First-principles data

the [RhCl(CO)2]2/SiH2Cl2 thermal ALD process for RhSi on Si-terminated RhSi(011) (MnP type, b < a < c setting) (doses: 10 Pa for 2 s then 100 Pa for 10 s, with 5 s purges) was studied in a mean-field microkinetic model on r²SCAN+rVV10//rev-vdW-DF2 (worse than guessing on published processes) (remark: this model missed its lab check; growth from the precursor alone may be false; the model has no sink for the precursor's carbon, so any that stays limits growth; no sign that the precursor is stable; some by-products' volatility is assumed; saturation is unsure, as dense layers rebuild the surface; a dose's limit may be the assumed depth at some temperatures), where its top of the ALD temperature window over a 50 to 400 °C sweep equals 400 °C.
Within harmonic transition-state theory on RPBE//rev-vdW-DF2, the reaction Ir(Me-amd)(CO)2* → Ir(Me-amd)(CO)* + CO* on Si-terminated IrSi(011) (axes b < a < c) (Me-amd: N,N'-dimethylacetamidinate) is found to have a log₁₀ of the forward rate constant k_f (s⁻¹) at 200 °C of 8.5, a log₁₀ of the forward rate constant k_f (s⁻¹) at 300 °C of 9.4, a log₁₀ of the forward rate constant k_f (s⁻¹) at 400 °C of 10.1, a common logarithm of the rate constant of the back reaction in s⁻¹ per site, at 300 °C and unit coverages of 4.4 and a log10 of the reactive sticking coefficient at 300 °C of -0.2.
Within PBEsol + Landauer transport, the chlorine-containing Σ = 13 (510)[001] symmetrical tilt boundary in body-centred cubic Mo (substitutional at Mo site, 3.95 solute atoms/nm²) (remark: the same calculation in r2SCAN missed its lab check on pure metals' clean boundaries; may not be converged) is found to have a RA_doped − RA_clean of 0.651 fΩ m², a RA of 1.21 fΩ m², a mean electron reflection probability of 60.6 % and a Landauer conductance per unit area of 0.5005 ×10¹⁵ S/m².
the second intermediate in the aqueous cleavage of the Si-O bond of Si(OH)3-OTi(OH)3 (a cluster model of a silicate of Ti) by H3PO4 (3 further explicit waters, etchant at 1 mol/L, associative path; at this point: adduct) was studied in ωB97M-V/SMD//B3LYP-D4, where its Wiberg bond index of the Si–O bond to the leaving group equals 0.43, its intrinsic atomic orbital (IAO) charge on the Si center equals 1.88 e and its leaving-oxygen IAO charge equals -0.79 e.
Within optB88-vdW//rev-vdW-DF2, HCOOH* + O* -> HCOO* + OH* on Ru (10-11) (remark: not checked against measurements) is found to have a reaction energy at infinite separation of the adsorbed species of -0.53 eV.
Within HSE06 hybrid DFT, oxygen vacancy in amorphous In–Ga–O (In:Ga = 2:1) (30 sampled electron trap sites, E_F at the CBM) (remark: a learned potential made the glass; not checked against measurements) is found to have a percentage of sites whose stable charge state is +2 of 90 %, a percentage of sites whose stable charge state is 0 of 7 % and a percentage of sites whose stable charge state is +1 of 3 %.
Within LAK on r²SCAN geometries, an In atom (with a share of the trapped electrons; neighbours O at 2.14, 2.16, 2.21 and 2.36 Å; nearest metal In at 2.69 Å; 2.25 Å from the defect) at an O vacancy holding one H (charge -1; as H on metal; the missing O was bonded to 3 In; nearest metals In at 2.1 Å, In at 2.2 Å, In at 2.3 Å, In at 2.6 Å and In at 3.6 Å) in amorphous phase of In-Ga-Zn-O with 10:1:1 cation stoichiometry (remark: such values missed their lab check, which had only other elements; a learned potential made the glass; it may ionize in a larger cell; metals trap two of the electrons, and in HSE06 such forms are almost never as stable as charge +1; the sign means little, as η is near 1) is found to have an indium-115 quadrupolar coupling C_Q of -267 MHz and an EFG asymmetry parameter η of 0.88.
a free pair of neutral ruthenium and cesium atoms (energy: CM frame, scattering: classical, potential: repulsive part, state: lowest found) was studied in scalar-relativistic PBE0 (remark: not checked against measurements), where its diffusion cross-section Q⁽¹⁾ at E = 100 eV equals 5.38 Å², its diffusion cross-section Q⁽¹⁾ at E = 300 eV equals 3.53 Å², its diffusion cross-section Q⁽¹⁾ at E = 1000 eV equals 1.99 Å² and its diffusion cross-section Q⁽¹⁾ at E = 3000 eV equals 1.08 Å².
Within optB88-vdW//r²SCAN+rVV10, the reaction [C5H9O2]* + HfCl4 → Cl* + [C5H9O2]HfCl3 at a full inhibitor layer of pivalic acid (bound by tBuCOOH + NH2* → C5H9O2* + NH3; 3.4 per nm²), less one molecule per cell, on amorphous Si3N4 film surface with NH2 and NH site densities of 4.3 and 4.3 nm⁻², respectively (lateral cell area: 1.16 nm²) (remark: not checked against measurements; an unconfirmed saddle; its edge-sharing tetrahedra may be unusually reactive; one patch of a glass that a learned potential made; the slab has a lower form) is found to have a ΔE‡ relative to the separated reactants of 0.46 eV and an E_a from the adsorbed state of 1.81 eV.
Within DD-RSH-CAM, H on O's site in B-Ta2O5 in C2/c (on the 8f site with 2 Ta neighbours at a mean 1.92 Å) (remark: this method missed its lab check) is found to have a (+1/0) defect level above the top of the valence band of 5.00 eV and a (+1/0) defect level below the bottom of the conduction band of 0.65 eV.
The reaction Hf(NMe2)4 → HfC8H24N4(H)* (in which the surface's O-H bond parts, with what it took from the surface in brackets; Hf(NMe2)4 = tetrakis(dimethylamido)hafnium) at a full inhibitor layer of methanesulfonic acid (bound by MeSO3H + OH* → CH3SO3* + H2O; 4.2 per nm²), less one molecule per cell, on amorphous HfO2 with 6.7 OH/nm² (1.19 nm² supercell, gas pressure 10 Pa) was studied in transition-state theory on rev-vdW-DF2//r²SCAN+rVV10 (remark: not checked against measurements; one patch of a glass that a learned potential made; the product can fall back, so it assumes a further step that takes 1 s; the reference layer relaxed to a lower form; with estimated vibrations), where its lg(r_net / s⁻¹) per site, competing pathways excluded, T = 150 °C equals -12.6, its lg(r_net / s⁻¹) per site, competing pathways excluded, T = 250 °C equals -14.2 and its lg(r_net / s⁻¹) per site, competing pathways excluded, T = 350 °C equals -15.2.
Within r2SCAN meta-GGA, a lithium substitutional on zinc adjacent to an interstitial fluorine atom in monoclinic InGaZnO4 (IGZO) in P2/m, no. 10 (cation-ordered phase, lowest-total-energy configuration at each defect charge) (remark: not checked against measurements) is found to have a trace of the relaxation volume tensor for q = -1, E_F at the VBM of 5.5 Å^3 and a trace of the relaxation volume tensor for q = -1, E_F at the CBM of 2.3 Å^3.
silver in place of an tungsten atom in amorphous W4N (avg. over sites) was studied in r2SCAN meta-GGA (remark: a learned potential made the glass), where its net atomic charge of Ag from Bader analysis equals -0.50 e, its Ag Bader volume equals 16.4 Å^3, its μ(Ag) equals 0.0 μ_B and its d_NN of Ag equals 2.50 Å.
the SiF3-NH2 + H3PO4 reaction in water (Si–N bond breaking, silicon nitride cluster model) (explicit solvation by 3 further H2O, 1 mol dm⁻³ etchant, by an associative mechanism) was studied in ωB97M-V/SMD//B3LYP-D4 (remark: this method missed its lab check), where its ΔG_PC relative to isolated reactants (T = 25 °C) equals -73.0 kJ mol⁻¹.
Within DFT-LDA, polar orthorhombic HfO2 (space group 29) with a cation-site Ce fraction of 6.25% ((001) layer, 0% biaxial strain, one quasi-random Hf30Ce2O64 structure, lowest polarization-inversion path found with no constraint on the path, 32 formula units) (remark: not checked against measurements) is found to have a ferroelectric switching barrier of 37.6 meV per formula unit.
Within HSE06 + one-dimensional multiphonon theory, a selenium substitutional on oxygen in corundum (alumina) (net spin moment: 0 μB for charge +2, 1 μB for charge +1) (remark: one charge is never the lowest (negative U); a lower electronic state was found; one vibration describes it poorly; such values missed their lab check badly, and real capture can be far faster) is found to have a hole capture cross-section σ_p at room temperature via direct multiphonon emission, defect charge q = +1 before capture of 7.1e-18 cm², a hole capture cross-section σ_p at 150 K via direct multiphonon emission, defect charge q = +1 before capture of 1e-18 cm², a hole capture cross-section σ_p at 450 K via direct multiphonon emission, defect charge q = +1 before capture of 1.6e-17 cm², a nonradiative hole capture coefficient at room temperature, direct multiphonon emission, for a centre initially in charge state +1 of 5.7e-11 cm³/s and an E_a(σ_p) near 300 K, q = +1 before capture of 0.06 eV.
[Sb(C5H7O2)(OH)2](aq) (seesaw, singlet, ligand bound by 2 carbonyl O; ligand, in any protonation state: acetylacetonate) was studied in B3LYP-D4/C-PCM with no outer waters, where its highest ν_harm equals 3769 cm⁻¹.
Within r²SCAN+rVV10//rev-vdW-DF2, CH2N* → HCN* + H* on Al/Co-terminated CoAl(110) (remark: not checked against measurements; the slab's lower magnetic state isn't used) is found to have a reaction energy at infinite separation of the adsorbed species of -0.55 eV.
a barium vacancy located in the (100) 180° domain wall of tetragonal BaTiO3 (coherently strained on SrTiO3, defect in the -2 charge state at (0, 0, 0) of the non-polar reference cell, areal defect density on the wall 1/65 Å⁻²) was studied in LDA on r²SCAN+rVV10 geometries (remark: not checked against measurements; uncorrected for its images' field, which can attract the wall), where its domain-wall binding energy of the defect (positive = bound) equals 0.018 eV and its absolute difference in defect energy between the two domains equals 0.000 eV.
the surface reaction MoNI(ads) + H(ads) → MoN(ads) + HI(ads) on Mo/N-terminated β-Mo2N(001) was studied in harmonic transition-state theory on rev-vdW-DF2 (remark: this method missed its lab check on barriers; only an estimate, as no saddle converged), where its log10 of the forward reaction rate per site in s⁻¹ at unit coverages and 200 °C equals -14.4, its log10 of the forward reaction rate per site in s⁻¹ at unit coverages and 300 °C equals -9.6, its log10 of the forward reaction rate per site in s⁻¹ at unit coverages and 400 °C equals -6.3 and its common logarithm of the rate constant of the back reaction in s⁻¹ per site, at 300 °C and unit coverages equals 11.5.
Within r2SCAN meta-GGA, an O atom (bonded to 4 In; 3.69 Å from the defect) at an O vacancy holding two H (charge +2; as one H on metal and a hydroxyl; the missing O was bonded to 3 In and 1 Zn; nearest metals Zn at 1.9 Å, In at 2.2 Å, In at 2.2 Å, In at 2.7 Å and Zn at 3.3 Å) in a-InZnO (In:Zn = 1:1) (remark: not checked against measurements; a learned potential made the glass; the structure isn't a minimum in HSE06; without the cell's charged background, about 0.2 eV higher per unit of positive charge; with the core hole its sign may differ) is found to have an O 1s binding energy shift without final-state effects, relative to the O average in the defect-free film of -0.07 eV and an O 1s BE shift (initial state only, same atom, defective minus pristine) of 0.02 eV.
The reaction GeH3Cl(g) → GeH3* + Cl* (dissociative adsorption; the two halves go to facing atoms of two dimer rows) at whichever two nearby dimer atoms give the lowest path (bare Si and bare Si) on clean (001) surface of silicon with 2×1 periodicity (2.36 nm² slab cell) was studied in r²SCAN+rVV10 (remark: the saddle may be that of another motion), where its d(Ge–Si) at the TS (bond formed) equals 3.71 Å, its d(Cl–Si) at the TS (bond formed) equals 2.41 Å, its d(Ge–Cl) at the TS (bond cleaved) equals 2.24 Å and its lower bound on the imaginary vibrational wavenumber of the transition state equals 29 cm⁻¹.
An O atom (bonded to 3 In and 1 Zn at 2.01 to 2.35 Å) in a-InZnO (In:Zn = 5:1) (no defects, quench #1) was studied in LAK on r²SCAN geometries (remark: such values missed their lab check; a learned potential made the glass), where its nuclear quadrupole coupling constant C_Q of ¹⁷O equals -1.70 MHz.
the reaction Ti(Cp)* → Ti* + (Cp)* on Si-terminated C54-TiSi2(111) was studied in rev-vdW-DF2 (remark: this method missed its lab check), where its activation energy from the adsorbed reactant equals 2.32 eV.